r²SCAN+rVV10 run on Zr(OiPr)4 adsorbed on hydroxylated α-Al2O3(0001), with 15.3 bridging OH per nm², 0.73 intact molecules per nm² finished: surface preparation energy (distortion to the adsorption geometry) = 0.43 eV, adsorbate deformation energy = 0.68 eV, E_int between the deformed adsorbate and surface = -3.18 eV, nonlocal dispersion component of E_ads = -0.99 eV
r²SCAN+rVV10 run on MeOH adsorbed on aminated monoclinic HfO2(001), with 3.8 bridging NH2 and 3.8 bridging OH per nm², 0.95 intact molecules per nm² (remark: the surface is metastable, as it has a lower form) finished: surface preparation energy (distortion to the adsorption geometry) = 0.26 eV, adsorbate deformation energy = 0.03 eV, E_int between the deformed adsorbate and surface = -1.33 eV, nonlocal dispersion component of E_ads = -0.24 eV, ΔZPE_ads = 0.08 eV, maximum harmonic frequency of the adsorbate = 3278 1/cm